We ran r2SCAN, with a whole hole on CsNi2B2 [Cmcm] (element: B, hole: whole) and found that its B K-edge E0 (first inflection, FCH) is 187.5 eV, its B K-edge first-peak energy with a full core hole is 189.3 eV, its cross-section σ at the first boron K-edge NEXAFS peak with a full 1s hole is 2.868 Mb and its photon energy of the most intense B 1s NEXAFS resonance with a full core hole is 189.3 eV.